According to r2SCAN, MnCoZn2 (#139) has an incompressibility of 119 GPa. At the r2SCAN level, DyPdSn (#62) shows an incompressibility of 102 GPa. According to r2SCAN, Ca8AgIn2 (#12) has an incompressibility of 26 GPa. At the r2SCAN level, PtGaAl4 (#141) shows an incompressibility of 108 GPa.